DFT results

Within DFT-PBEsol, the (010) surface of CdZn4Se3Te2 [Imm2] (6.3 Å film) is found to have a CBM depth below vacuum of 3.87 eV.
Within DFT (r2SCAN), a neutral vacant Tl site in Rb₄TlF₅ [I4] (40-atom supercell, referenced to the pure elements) is found to have an energy of formation of 2.20 eV.